First-principles data

At the DFT-PBE level, indium aluminum nitride (In3AlN4) (P3m1) shows a K0 of 134 GPa.